Sc2RhCu (space group Pmma) by r2SCAN, from the Fermi surface → mean plasma frequency 4.55 eV
ScPdGa (space group Pnma) by r2SCAN, from the Fermi surface → mean plasma frequency 4.58 eV